Computed values

crystal  space group  functional  remark  result
BaGdAuSe3  No. 63  r2SCAN+rVV10  -  band centre from the valence band top (filled shells, Au 5d) -3.87 eV; electrons per atom (filled shells, Se 4p) 4.9; band centre from the valence band top (filled shells, Se 4p) -2.57 eV
Mg2Ga2Te2S3  No. 164  r2SCAN+rVV10  -  field gradient Vzz (Mg) 0.39 ×10²¹ V/m²; field gradient's asymmetry (Mg) 0.00; quadrupole coupling size (Mg) 1.87 MHz; highest NQR line (Mg) 0.562 MHz; field gradient Vzz (Ga) -7.21 ×10²¹ V/m²; field gradient's asymmetry (Ga) 0.00
BaMg2Au  No. 63  r2SCAN meta-GGA  -  unscreened plasma energy of free electrons 3.39 eV; least unscreened plasma energy over polarisations 2.60 eV; lowest plasmon 8.08 eV; plasmonic quality −ε1/ε2 at 633 nm 0.27; sunlight absorbed by an opaque piece 37 %; daylight through a 10 nm film 28 %
Zr3Ti4  No. 176  r2SCAN meta-GGA  -  plasma frequency 2.32 eV; rms Fermi velocity 1.89 ×10⁵ m/s; resistivity times mean free path 19.6 ×10⁻¹⁶ Ω m²; lowest plasma frequency 1.98 eV; highest plasma frequency 2.88 eV; resistivity times mean free path along best axis 13.8 ×10⁻¹⁶ Ω m²
Pd2InTe3  No. 164  r2SCAN+rVV10  -  volume 24.5 Å³ per atom
Fr2AgAuCl6  No. 139  r2SCAN+rVV10  -  nearest neighbours (Au–Cl) 2.34 Å; nearest neighbours (Ag–Cl) 2.40 Å; nearest neighbours (Fr–Cl) 3.65 Å
CrPd14Sn  No. 123  r2SCAN meta-GGA  -  log moment slope with log volume 1.08; hydrostatic bulk modulus 175 GPa
Cs3BiO4  Imm2  r2SCAN+rVV10  -  energy above hull 62 meV/atom; cohesive energy 3.44 eV/atom; density 5.26 g/cm³; formation energy with spin-orbit coupling -1.356 eV/atom
ordered BeTe0.5S0.5  No. 122  r2SCAN meta-GGA  -  electron mass (in the ab plane) 0.31 m_e; electron mass (along c) 0.55 m_e
Y2IrPd3Ga4  No. 115  r2SCAN meta-GGA  -  states at the Fermi level 0.56 per eV per atom
cesium metaphosphate  No. 62  r2SCAN meta-GGA  -  electrons per atom (filled shells, Cs 5p) 6.0; band centre from the valence band top (filled shells, Cs 5p) -5.79 eV; electrons per atom (filled shells, P 3p) 1.2; band centre from the valence band top (filled shells, P 3p) -5.33 eV; electrons per atom (filled shells, O 2p) 5.1; band centre from the valence band top (filled shells, O 2p) -2.58 eV
Cs3Ce2BiTe6  No. 12  r2SCAN+rVV10  -  formation energy -1.36 eV per atom
NbWMoCr  F-43m  r2SCAN meta-GGA  -  wavelength (dip in reflectance) 580 nm; reflectance (dip in reflectance) 55 %
GaSeF  No. 58  r2SCAN+rVV10  -  formation energy -1.60 eV per atom
Er3CuSiS7  No. 173  HSE06 hybrid DFT  4f levels left out  theoretical band gap 2.85 eV
HoCo3B2  No. 191  r2SCAN meta-GGA  -  shear modulus 142 GPa; Young's modulus 348 GPa; Poisson ratio 0.23; density 9.46 g/cm³; hydrostatic bulk modulus 212 GPa; universal anisotropy index 0.09
CuTa2F12  No. 2  r2SCAN+rVV10  -  shear modulus 15.9 GPa; Young's modulus 39.4 GPa; Poisson ratio 0.24; density 5.54 g/cm³; hydrostatic bulk modulus 24.2 GPa; universal anisotropy index 0.94
ZrRuSn  P4/nmm  r2SCAN meta-GGA  -  colour CIELAB (L*) 75; colour CIELAB (a*) -6; colour CIELAB (b*) 1; colour CIELAB (C*) 6
TaRuIrGa  No. 119  r2SCAN meta-GGA  -  electrons per atom (filled shells, Ta 5d) 3.7; band centre from the Fermi level (filled shells, Ta 5d) -3.75 eV; electrons per atom (filled shells, Ru 4d) 7.4; band centre from the Fermi level (filled shells, Ru 4d) -2.74 eV; electrons per atom (filled shells, Ir 5d) 7.9; band centre from the Fermi level (filled shells, Ir 5d) -3.69 eV
niobium dioxide  No. 2  r2SCAN meta-GGA  -  states at the Fermi level per eV per atom of its element (Nb 4d) 0.58; states at the Fermi level per eV per atom of its element (O 2p) 0.049
C11H15NO3  No. 2  r2SCAN+rVV10  -  distance to the next valence band 0.17 eV
Sr2MgPt2  No. 71  r2SCAN meta-GGA  -  mean Bader basin volume (Sr) 20.0 Å³; mean Bader basin volume (Mg) 10.2 Å³; mean Bader basin volume (Pt) 36.6 Å³
Fe6IrGe  No. 166  r2SCAN meta-GGA  -  mean Bader basin volume (Fe) 11.0 Å³; mean Bader basin volume (Ir) 18.7 Å³; mean Bader basin volume (Ge) 15.1 Å³
Rb3LiCr2Br9  No. 164  HSE06 hybrid DFT  -  theoretical band gap 0.38 eV
Ba2Pd3AgSb4  P-4m2  r2SCAN+rVV10  -  electrons per atom (filled shells, Ba 5p) 6.0; band centre from the Fermi level (filled shells, Ba 5p) -13.44 eV; electrons per atom (filled shells, Pd 4d) 9.4; band centre from the Fermi level (filled shells, Pd 4d) -3.13 eV; electrons per atom (filled shells, Ag 4d) 9.8; band centre from the Fermi level (filled shells, Ag 4d) -5.06 eV
LaIrGe  Pnma  r2SCAN meta-GGA  -  formation energy -0.89 eV per atom
Li13P4N10Cl3  Fm-3m  r2SCAN meta-GGA  -  formation energy -1.15 eV per atom
K3NaPu2O9  No. 164  r2SCAN+U  -  sizes of spin moments (with spin-orbit coupling, Pu) 1.18 μB
Sr2SnGe2  No. 127  r2SCAN meta-GGA  -  field gradient Vzz (Sr) 3.92 ×10²¹ V/m²; field gradient's asymmetry (Sr) 0.11; quadrupole coupling size (Sr) 28.9 MHz; highest NQR line (Sr) 4.81 MHz; field gradient Vzz (Sn) -21.6 ×10²¹ V/m²; field gradient's asymmetry (Sn) 0.00
Ba2ScWO6  No. 166  r2SCAN+U  -  hole mass (in the ab plane) 3.0 m_e; hole mass (along c) 2.0 m_e
La2Pd3Ge2  C2/m  r2SCAN meta-GGA  -  interband ε2 (0.5 eV) 29; interband ε2 (0.75 eV) 29; interband ε2 (1 eV) 29; interband ε2 (1.25 eV) 25; interband ε2 (1.5 eV) 23; interband ε2 (2 eV) 18
Zn7Al6  No. 166  r2SCAN meta-GGA  -  volume 15.4 Å³ per atom